Computed values

O-vacancy center near the dielectric/semiconductor interface of HfO2/SiO2/s-Si0.75Ge0.25(001) (strained to Si), 2.6 Å into the amorphous SiO2 from interface 1, the upper (001) face of Si0.75Ge0.25 against SiO2, total charge 0, reaction: among the atoms of Si-Si + HF, a step that breaks F-H and forms Hf-O, O-Hf, Si-H and Si-F by r²SCAN+rVV10 (remark: one path at one site in one model; not checked against measurements) -> energy of the final state with respect to the neutral site plus free HF -3.65 eV
O-vacancy defect near the interface of an amorphous Al2O3 film on amorphous SiO2, 6.1 Å into the amorphous SiO2 from interface 1, total charge 0, reaction: among the atoms of Si-Si + HF, a step that breaks F-H and forms Si-H and Si-F by HISS (remark: one path at one site in one model; may include a change elsewhere in the stack; not checked against measurements) -> energy of the final state with respect to the neutral site plus free HF -4.56 eV